Computed values

We ran DFT-r2SCAN on a threefold-coordinated Ga atom with one dangling bond and three N neighbours, near the interface between SiO₂ and the polar faces of GaN (0.7 Å into the GaN from interface 1, the Ga face, (0001), of GaN against SiO2, total charge 0, reaction: among the atoms of Ga-F + H2O, a step that breaks Ga-F, Ga-O and Ga-O and forms Ga-O, Ga-O and Ga-F) (remark: one path at one site in one model; a more direct path may be much lower; not checked against measurements) and found that its energy of the transition state relative to the neutral passivated site alone and H2O in the gas is 0.02 eV. We ran DFT-PBEsol on Cu-doped Σ9 (114)[11̄0] symmetric tilt grain boundary of fcc Ir (A = 1.25 nm² per solute) (remark: only its sign in r2SCAN was checked against measurements; the parted cell's thin grains changed as it relaxed) and found that its Rice-Wang change in the work of separation per solute atom (negative if embrittling) (solute at its most stable site on either fracture surface) is -0.47 eV. We ran BEEF-vdW on rev-vdW-DF2 geometries on an ordered monolayer of the phosphonic acid C2H7O3P (R-PO(OH)2 → RPO3H* + ½ H2, R = ethyl) on bare Ta(110) (remark: not checked against measurements; a small difference, which magnifies errors) and found that its reaction energy per added molecule (on going from 3.72 to 4.35 per nm², negative if favourable) is -3.7 eV and its reaction energy per added molecule (on going from 4.35 to 5.21 per nm², negative if favourable) is -0.7 eV. When an O atom (bonded to 1 In and 2 Ga; 2.57 Å from the defect) at interstitial H (charge -1; as a hydroxyl; nearest metals Ga at 2.2 Å, Zn at 2.3 Å, In at 2.4 Å, In at 3.0 Å and In at 3.0 Å) in amorphous multicomponent oxide with In, Ga and Zn cations in a mole ratio of 2:1:1 is calculated with LAK on r²SCAN geometries (remark: such values missed their lab check; a learned potential made the glass; it may ionize in a larger cell; metals trap two of the electrons, and in HSE06 such forms are almost never as stable as charge +1), the quadrupole coupling C_Q of ¹⁷O is 5.24 MHz. When an O atom (bonded to 1 In and 2 Ga; 3.98 Å from the defect) at interstitial H (charge -1; as a hydroxyl; nearest metals Ga at 2.4 Å, Zn at 2.6 Å, In at 3.0 Å, Ga at 3.1 Å and Ga at 3.5 Å) in amorphous In-Ga-Zn oxide (In:Ga:Zn = 1:2:1) is calculated with HSE06 on r²SCAN geometries (remark: such values missed their lab check; a learned potential made the glass; it may ionize in a larger cell; metals trap two of the electrons, and in HSE06 such forms are almost never as stable as charge +1), the quadrupole coupling C_Q of ¹⁷O is -5.27 MHz. We ran DFT-r2SCAN on vacancy-mediated migration of platinum in tetragonal Al₃Ru₂ in I4/mmm (occupying the Ru lattice site, associated with a missing Ru atom) and found that its Bader charge of Pt (at the transition state) is -2.92 e, its magnetic moment of Pt (at the transition state) is 0 μB, its relaxation volume (at the transition state) is 5.3 Å³, its shortest Pt-Al distance (at the transition state) is 2.53 Å and its shortest Pt-Ru distance (at the transition state) is 2.99 Å. When a Zn atom (bonded to 5 O; 3.80 Å from the defect) at interstitial H (charge -1; as a hydroxyl; nearest metals Zn at 2.5 Å, Zn at 2.5 Å, Zn at 2.5 Å, Zn at 2.8 Å and Ga at 3.2 Å) in amorphous multicomponent oxide with In, Ga and Zn cations in a mole ratio of 1:1:4 is calculated with DFT-r2SCAN (remark: not checked against measurements; a learned potential made the glass; it may ionize in a larger cell; metals trap two of the electrons, and in HSE06 such forms are almost never as stable as charge +1; without the cell's charged background, about 0.2 eV higher per unit of positive charge; with the core hole its sign may differ), the initial-state Zn 1s binding-energy shift (relative to its element's mean in the defect-free film) is -0.28 eV and the initial-state Zn 1s binding-energy shift (relative to the same atom without the defect) is 0.00 eV. When the surface reaction of adsorbed Si₃H₈ with adsorbed Br, giving adsorbed SiH₃SiH₂SiH₂ and HBr, on Si-terminated tetragonal MoSi₂(112) carrying 6.5 pre-adsorbed Br per nm² (lateral cell area: 1.24 nm²) is calculated with harmonic transition-state theory on rev-vdW-DF2 (remark: this method missed its lab check on clean surfaces' barriers; the surface itself rearranges; the layer rearranges into a higher form than its reference, and a lower one may exist; the layer has a lower arrangement that the search missed; the barrier may be too high, as the path starts above the reactants' lowest state), the log10 of the backward rate constant in s⁻¹ (300 °C, per site at unit coverages) is -0.1. We ran one-shot HSE06 on r²SCAN+rVV10 orbitals and geometries on a free-standing (0001) film of 7 cation layers cut from α (corundum, R-3c) Al2O3 (indexed on a 4.8 × 4.8 × 13.0 Å cell, 2×2 cell, bare, doped with 1 Ga for Al per 78 Å² cell, dopants in the middle layers) (remark: not checked against measurements) and found that its solution energy (taking up β-Ga2O3 and giving off corundum) is 0.209 eV per Ga. When an atomic Cl adsorbate on the (111)-oriented surface of cubic Al in Fm3̄m (Cl* in the middle of the terrace (CN = 2 to terrace Al), one adsorbate per 8.5 Å step length, non-reconstructed (332) vicinal slab, 13.1 Å terraces, close-packed B-step with a triangular microfacet) is calculated with DFT-PBEsol (remark: not checked against measurements), the energy relative to its best terrace site is 0.08 eV. When H loss from SiH₃CH₃* to give SiH₂CH₃* and H* on the Si-terminated (101̄2) facet of TaSi₂ already carrying 11.8 Si adatoms per nm² (lateral cell area: 1.53 nm²) is calculated with harmonic transition-state theory on rev-vdW-DF2 (remark: this method missed its lab check on clean surfaces' barriers), the log10 of the forward rate constant in s⁻¹ (200 °C) is 6.4, the log10 of the forward rate constant in s⁻¹ (300 °C) is 7.4, the log10 of the forward rate constant in s⁻¹ (400 °C) is 8.0, the log10 of the backward rate constant in s⁻¹ (300 °C, per site at unit coverages) is -1.7 and the log10 of the reaction probability per collision from the gas (300 °C) is -4.4. We ran PBEsol ΔSCF on r²SCAN+rVV10 geometries on an O atom (bonded to C, and to Ti of the surface) of intact adsorbed CoCp(CO)2 on bare anatase TiO2(101) (coverage 0.86 per nm²) (remark: its lab check passed, but had no case like this) and found that its core-level O 1s binding energy (from the vacuum level of the adsorbate-free surface, calibrated to one measured line) is 538.89 eV and its core-level O 1s binding-energy shift (relative to the substrate's own line) is 3.22 eV. We ran DFT-HSE06 on a Ga atom (bonded to 1 H at 1.84 Å and 4 N at 1.98 to 2.04 Å; bonded to the added H; 4.2 Å into the Al0.25Ga0.75N from the interface at the Ga face (0001) of GaN) at interstitial H (charge -1; 4.8 Å into the Al0.25Ga0.75N from the interface at the Ga face (0001) of GaN) in a stack of pseudomorphic Al₀.₂₅Ga₀.₇₅N layer on a GaN(0001) substrate (remark: one small model of the interface; the alloy is an ordered stand-in) and found that its intrinsic-atomic-orbital (IAO) charge of Ga (ground state) is 0.82 e. We ran rev-vdW-DF2 on atomic F adsorbed on Si-terminated IrSi(011) (axes b < a < c) precovered with 5.1 F per nm² (lateral cell area: 1.57 nm²) (remark: this method missed its lab check on clean surfaces; the surface itself rearranges; the layer rearranges into a higher form than its reference, and a lower one may exist; an adsorbed state may be short-lived) and found that its adsorption energy (negative if bound) is -4.03 eV and its change in adsorption energy from the clean surface (positive if weaker) is 1.49 eV. We ran RPBE//r²SCAN+rVV10 on the reaction HCl(g) → Cl(surface) + 1/2 H2(g) on clean GaAs(110) surface after uptake of 11.8 Cl atoms/nm² (A = 1.35 nm² per surface cell) (remark: r2SCAN+rVV10 missed its lab check on metals; a rebuilt layer, which a real surface needn't reach) and found that its mean reaction energy (from zero up to this coverage) is -0.38 eV. We ran DFT-r2SCAN on an O atom (bonded to 1 In and 2 Ga; 2.78 Å from the defect) at an O vacancy with one H 3.1 Å away (charge -1; as H on metal; the missing O was bonded to 3 Ga; the metals nearest to the vacant site are Ga at 1.6 Å, Ga at 2.3 Å, Ga at 2.6 Å, Ga at 3.0 Å and Zn at 3.2 Å) in amorphous multicomponent oxide with In, Ga and Zn cations in a mole ratio of 1:4:1 (remark: not checked against measurements; a learned potential made the glass; it may ionize in a larger cell; metals trap two of the electrons, and in HSE06 such forms are almost never as stable as charge +1; includes a lasting rearrangement of the glass; without the cell's charged background, about 0.2 eV higher per unit of positive charge; with the core hole its sign may differ) and found that its initial-state O 1s binding-energy shift (relative to its element's mean in the defect-free film) is 0.10 eV and its initial-state O 1s binding-energy shift (relative to the same atom without the defect) is -0.27 eV.